Computed values

[DD-PBE0 on HSE06 geometries] m-ZrO2, lanthanum–chlorine defect pair (La_Zr–Cl_O), charge -1, spin 1/2, on the O site with 3 Zr at a mean 2.09 Å, about C1 symmetry, nucleus: Zr with 7 O at 2.06 to 2.30 Å, 3.09 Å from the atom with the most spin (remark: hardly checked against measurements for such a metal; much of the isotropic part may be the PAW potential's error; the isotropic part is numerically unsure by about 3 MHz; the orbital term is left out, and may be large; the isotropic part lacks core polarization): isotropic ⁹¹Zr HFCC = 35.9 MHz